the reaction Ir(Me-amd)(CO)2* → Ir(CO)2* + Me-amd* on Ir(111) precovered with 7.4 O per nm², 1.61 nm² cell, Me-amd: N,N'-dimethylacetamidinate | optB88-vdW//rev-vdW-DF2 (remark: the same calculation in rev-vdW-DF2 missed its lab check on clean surfaces' barriers; DFT didn't follow the whole path) | activation barrier relative to the adsorbed reactant 0.92 eV | E_a,app (from the gas-phase reactant) -1.33 eV
reaction AlH(iPr-amd)* → Al(iPr-amd)* + H* on Al-terminated NiAl(100), iPr-amd: N,N'-diisopropylacetamidinate | RPBE//rev-vdW-DF2 | activation barrier relative to the adsorbed reactant 1.04 eV
decomposition of *HCOOH to *HCO and *OH on CH2CHCH2-modified Ru(0001) (CH2CHCH2 coverage 2.9 nm⁻²), slab area 1.02 × 10⁻¹⁴ cm² per cell | RPBE//rev-vdW-DF2 | activation barrier relative to the adsorbed reactant 0.44 eV | change in apparent activation energy relative to the clean surface, both measured from the gas phase 0.10 eV
the reaction Mo((CH3)3CN)2Cl2* → Mo((CH3)3CN)2Cl* + Cl* on Mo(110) precovered with 14.3 Zn per nm², 1.75 nm² cell | r²SCAN+rVV10//rev-vdW-DF2 (remark: the same calculation in rev-vdW-DF2 missed its lab check on clean surfaces' barriers; an adsorbed state may be short-lived) | activation barrier relative to the adsorbed reactant 0.01 eV